Simulation summary

hexagonal Sc4CdPb (P-6m2), uniaxially strained by +3% along [1-100]; DFT (PBEsol); volume: 22.6 Å³ per atom
tetragonal Mn3S2Se (I-4m2), ferromagnetic (100) sheets with alternating magnetization; DFT (PBE); density: 3.918 g/cm³; mean distance to the nearest neighbour: 2.395 Å
Sr2TiNbO6 (P4/mmm); SevenNet-l3i5 (machine-learned potential); shear modulus (Hill average): 81.06 GPa; Young's modulus (Hill average): 208.6 GPa; elastic constant C11: 308.7 GPa; elastic constant C12: 95.08 GPa; elastic constant C13: 91.64 GPa; elastic constant C33: 294.3 GPa
tetragonal PtPd2NiSi4 (P4mm); PW91 (remark: doubtful: it includes the strain energy of another functional's geometry); formation energy: -0.45 eV per atom
Ti2Ru4PtAl3 (R3m); DFT (PBE); density of states within about 0.2 eV of the Fermi level: 0.349 states/eV per atom
orthorhombic Sn3GeSi2 (Imm2); DFT (PBE); lattice constant a: 4.293 Å; lattice constant b: 4.325 Å; lattice constant c: 18.44 Å; density: 4.703 g/cm³; mean distance to the nearest neighbour: 2.599 Å
monoclinic Sn4S6TeSe (Pm); PBE+D3(BJ); volume: 24.2 Å³ per atom
orthorhombic NiSb2 (Pnnm), under biaxial strain of +1.6% in the (010) plane, other dimensions fixed; DFT (PBEsol); theoretical band gap: 0.00 eV
trigonal Hf2NbO6 (P-3m1), uniaxially strained by -1.2% along [0001]; MACE-MPA-0 (machine-learned potential); volume: 10.8 Å³ per atom
trigonal NbWTa2Se8 (P3m1), at a pressure of 6 GPa; DFT (r2SCAN) (remark: doubtful); density of states within about 0.4 eV of the Fermi level: 0.498 states/eV per atom
cubic Rb2TaNbO6 (Fm-3m); DFT (r2SCAN); shear modulus (Hill average): 133.0 GPa; Young's modulus (Hill average): 325.9 GPa; elastic constant C11: 413.6 GPa; elastic constant C12: 89.45 GPa; elastic constant C44: 116.5 GPa
cubic YPb2PS6 (Fm-3m); DFT (r2SCAN); density of states within about 0.2 eV of the Fermi level: 0.245 states/eV per atom
InS, 2D sheet; SCAN; electron affinity: 4.66 eV
cubic ThSn (Pm-3m); r2SCAN+D3(BJ)-ATM; formation energy: -0.44 eV per atom
cubic MnZn3 (Pm-3m); DFT (r2SCAN) (remark: not the ground state); density of states within about 0.2 eV of the Fermi level: 0.473 states/eV per atom; mean Fermi velocity: 6.786 10⁵ m/s; spin polarisation near the Fermi level: -42.26 %; largest spin moment on one atom: 3.477 μB; vs measured: MnZn3 (α): ordered moment = 2.5 μB (for Mn, neutron diffraction)
tetragonal ZrCuSiAs (P4/nmm); PET-OMAD-S (machine-learned potential); volume: 15.7 Å³ per atom